First-principles data

1. (2×1) Si0.5Ge0.5(100) with one hydrogen atom chemisorbed on each atom of the surface dimers, etch step H2O2(g) → H2O (near the surface, with no covalent bond to it) + O (on the site's neighbour Si and a further Ge), with the surface's Si-Ge parted (the first reaction of H2O2 near the Si-Si back bond of (*Ge)(*GeH)(*Si)SiH), at a site with one Si that starts bonded to Si at 2.36, Si at 2.36, Si at 2.39 and Ge at 2.41 Å, 1.22 nm² cell: HSE06-D3(BJ)//r²SCAN+rVV10 with a ωB97M-V cluster correction (remark: r2SCAN+rVV10 missed its lab check on barriers; another bond may react more easily; one random arrangement of the alloy) activation barrier (from the adsorbed state) 1.33 eV, transition-state energy (relative to the separated reactants) 1.05 eV, reverse barrier 5.31 eV, overall barrier (largest rise from any state to a later one) 1.33 eV